compound; case; theory; remark; highest recoil energy among the slab's hydrogen atoms [eV]
rearranged a-Si3N4 slab with NH2 and NH species; one impact of a neutral 25 eV Ne atom, incident along the normal, aimed at a point 0.1 Å from the highest Si atom, on a line that passes 0.60 Å from H 0.7 Å above the top and 0.66 Å from N at the top, slab at 0 K; r2SCAN molecular dynamics; "one trajectory, not a mean; a learned potential made the glass"; 4.97